Calculated properties

Within HSE06+D3(BJ), Sn substituting for Nb in NbOBrI2 (space group C2) (16.7% Sn) is found to have a calculated gap between filled and empty levels of 0.000 eV.